Simulation summary

CaCdGe [P-62m] by r²SCAN => formation energy -0.6 eV/atom
AuSbS [Pnma] by r2SCAN+rVV10 => G-modulus 9 GPa, Young's modulus of elasticity 26 GPa
ZnBe3Se4 [R3m] by r²SCAN => LTC in the direction of easiest heat flow at 300 K from the phonon Boltzmann equation at the r2SCAN level 31.85 W/mK, increase in κ_L from natural abundance to isotopically pure at 300 K in r2SCAN 18.0 %
K2ZnO2 [Ibam] by r²SCAN => magnetic moment per atom 0.0 μB per atom
AgBe2AlTe4 [I-42m] by r2SCAN's bands fitted to HSE06's (with spin-orbit coupling) => band gap used in the calculation (HSE06 with spin-orbit coupling) 2.08 eV
Sc6MoO12 [R-3] by G0W0@r2SCAN (with r2SCAN's spin-orbit coupling added) => calculated lowest direct energy gap at the G0W0 level including spin–orbit interaction 4.13 eV, smallest vertical gap minus band gap by single-shot GW including spin-orbit effects 0.05 eV
Bi2OF4 [C2/c], (110) surface by r2SCAN+rVV10 => ionisation energy 7.3 eV
AgIn3As2Te2 [P-4m2], temperature: 300 by Boltzmann equation in PET-MAD, on a structure that the potential relaxed and DFT didn't => average fractional linewidth Γ/ω at T = 300 K from the phonon BTE with an ML potential 3.17 %, κ_C/(κ_P + κ_C) at 300 K (phonon BTE, ML potential) 2.96 %, fractional four-phonon scattering rate Γ_4/Γ_tot of heat-carrying phonons at 300 K from the Boltzmann transport equation (BTE) using an ML interatomic potential 17.8 %, Λ_50 at 300 K (phonon BTE, MLIP) 38.4 nm
(112) Ag4SnSe4 surface [Cmcm] by r2SCAN+rVV10 => surface formation energy 0.4 J m⁻²
(211) titanium diantimonide surface [I4/mcm] by r²SCAN => surface formation energy 0.9 J m⁻²
NdTiTaO6 [Pna2_1] by r2SCANh, of the electrons alone, at long wavelengths => double refraction 0.122, optical index n 2.207
ZnAl2GeN4 [Pmn21] by r2SCAN+rVV10 => crystal density 4.76 g/cm3, energy relative to the most stable decomposition products -3 meV atom⁻¹, atomization energy per atom 5.09 eV/atom
strontium orthostannate [P4_2/ncm] by r²SCAN => κ_lat along the a axis at 300 K from the phonon Boltzmann equation in r2SCAN 2.74 W/mK, BTE-calculated b-direction phonon thermal conductivity κ_ph at 300 K in r2SCAN 2.74 W/mK, lattice thermal conductivity κ_L in the c direction at 300 K from the phonon BTE with the r2SCAN functional 1.68 W/mK, phonon mean free path at which the normalized cumulative κ_L reaches 0.5 (BTE with r2SCAN, T = 300 K) 5.1 nm, isotopically pure average lattice thermal conductivity at 300 K (r2SCAN, BTE) 2.40 W/mK, 4ph scattering rate Γ_4ph normalised by the total rate for heat-carrying modes at 300 K (BTE with r2SCAN force constants) 13.4 %
MgAg6Sn [P4/mmm] by the Boltzmann equation for a metal (on r2SCAN's electron-phonon coupling, with PBEsol's spin-orbit correction) => electron mean free path λ at 300 K (r2SCAN, with any SOC correction) 13.7 nm, intrinsic (phonon-limited) resistivity ρ_e-ph at T = 300 K (r²SCAN plus SOC correction, if any) 8.54 μΩ-cm, ρ(300 K) for 8 nm × 8 nm wire (r2SCAN, SOC-corrected where applicable) 18.3 μΩ-cm, electron mean free time in the Drude model at 300 K 11.2 fs, ρ_max/ρ_min over directions (r2SCAN, SOC-corrected where applicable) 1.21, minimum over directions of the phonon-limited resistivity ρ at 300 K (r2SCAN, with SOC correction if any) 7.56 μΩ-cm
Sc5SiS4 [I4/m] by r²SCAN => ρ(300 K) for 8 nm × 8 nm wire (r2SCAN, SOC-corrected where applicable) 29.9 μΩ-cm, electron transport relaxation time τ_tr at 300 K (Drude model, r2SCAN, incl. any SOC correction) 9.6 fs, r2SCAN Ziman electron-phonon resistivity at 77 K, SOC-corrected where applicable 2.40 μΩ-cm, bare plasma frequency from the r2SCAN functional, after any correction for spin-orbit effects 4.79 eV, phonon-limited (1/ρ)(dρ/dT) at T = 300 K 0.386 % per K, ρ_max/ρ_min over directions (r2SCAN, SOC-corrected where applicable) 1.21
Ca3MgSe4 [P4/mmm] by HSE06 => calculated E_gap 2.9 eV
Mn6Ni16As7 [Fm-3m] by r²SCAN (remark: the magnetic order is undecided) => magnetic moment per atom 0.9 μB per atom
Cu2HgSnTe2Se2 [C2] by r2SCAN+rVV10 => volume per atom 27 Å³ per atom
Zr4Ta2C5 [C2/m] by isotropic Eliashberg theory in r2SCAN => superconducting T_c within the isotropic approximation to Eliashberg theory 0.1 K
AgZn2AlTe4 [I-42m] by r2SCAN+rVV10 => calculated E_gap 1.6 eV
ordered AgBTe1.5Se0.5 [C2] by r²SCAN => volume per atom 23 Å³ per atom
ordered CdTe0.25S0.75 [R3m] by HSE06 => calculated minimum direct band gap 0.67 eV
orthorhombic MnNiGe [Pnma] by r2SCAN, with independent particles => k_film(193 nm) 1.92, 193 nm refractive index (RI) of the film 1.75, thickness for OD 3 at 193 nm 56 nm
Cu2InAlTe4 [I-4] by r²SCAN => G-modulus 24 GPa, Young's modulus of elasticity 63 GPa
Ni3SeO6 [R3] by r2SCAN+U => G-modulus 91 GPa, Young's modulus of elasticity 234 GPa
ordered AgIn0.5Ga0.5Te2 [I-4] by r2SCAN+rVV10 => LTC in the direction of easiest heat flow at 300 K from the phonon Boltzmann equation at the r2SCAN level 1.50 W/mK
1T-MnO2 [P-3m1] by r2SCAN+U => crystal density 4.33 g/cm3, energy relative to the most stable decomposition products 54 meV atom⁻¹; vs experiment: MnO2 (pyrolusite, P42/mnm): density = 5.06 g/cm³ (single crystal)
antiperovskite Mg3AsN by r2SCAN, harmonic => min ω_opt(Γ) (r2SCAN, < 0 if imaginary) 141 cm⁻¹, maximum Γ-point phonon frequency ω_max (r²SCAN, no non-analytic term correction) 560 cm⁻¹, lowest cell-doubling phonon frequency (r2SCAN, negative if imaginary) -49 cm⁻¹, phonon ω_min (r2SCAN, negative if imaginary, else 0) -49 cm⁻¹, max. phonon freq. (r2SCAN) 630 cm⁻¹
ordered CuAlSe0.5S1.5 [C2] by r2SCAN's bands fitted to HSE06's (with spin-orbit coupling) => band gap used in the calculation (HSE06 with spin-orbit coupling) 2.86 eV
orthorhombic perovskite cadmium hafnate by Boltzmann equation in r2SCAN => Wigner coherence term as a fraction of the total lattice thermal conductivity at 300 K (r2SCAN, Boltzmann transport) 14.78 %, lattice thermal conductivity anisotropy κ_max/κ_min at 300 K (r2SCAN) 1.05, smallest principal value of the lattice thermal conductivity tensor at 300 K calculated with the r²SCAN functional 3.55 W/mK, mode-averaged phonon linewidth normalized by frequency at 300 K with the r2SCAN meta-GGA 3.2 %, direction-averaged lattice contribution to the thermal conductivity at 300 K from Boltzmann transport theory at the r2SCAN level 3.62 W/mK
BaCu2O2 [I4_1/amd] by DD-RSH-CAM with spin-orbit coupling => calculated E_gap 3.5 eV
Mg5Rh2 [P63/mmc], (0001) surface by GGA-PBEsol => surface formation energy 1.0 J m⁻²